Calculated properties

When the reaction [C7H17NO2Si]H* + HfCl4 → [C7H17NO2Si]HfCl3* + HCl at a full inhibitor layer of (3-aminopropyl)triethoxysilane (bound by APTES + H* → SiC7H18NO2* + C2H6O; 1.4 per nm²) on amorphous SiO2 surface with an OH density of 4.1 nm⁻² (1.45 nm² supercell, gas pressure 10 Pa) is calculated with transition-state theory on ωB97M-V//r2SCAN+rVV10 (remark: not checked against measurements; from a constrained structure, not a true saddle; one patch of a glass that a learned potential made; the products lie above the transition state; the slab has a lower form; with estimated vibrations), the log10 of the net rate per site in s⁻¹ at 150 °C, ignoring competing reactions is -5.5, the log10 of the net rate per site in s⁻¹ at 250 °C, ignoring competing reactions is -4.6 and the log10 of the net rate per site in s⁻¹ at 350 °C, ignoring competing reactions is -4.0.